{"compound": "ordered Al0.5Ga0.5Sb0.75As0.25", "space_group": "P3m1", "method": "LDA", "volume per atom [Å^3/atom]": 26.7}